Calculated properties

r²SCAN predicts that an C guest atom in an interstitial hole of the asymmetric 86° (8 $\bar{9}$ 1 5)/(4 $\bar{3}$ $\bar{1}$ $\bar{1}$5) grain boundary of A3 (hcp) Ru (MLFF-screened site, rank 71 out of 84 counting from the most stable, areal solute concentration 0.97 atoms/nm²) (remark: not checked against measurements) has a segregation energy E$_{seg}$, referenced to the lowest-energy site in bulk Ru (negative means segregation is favorable) of -0.36 eV.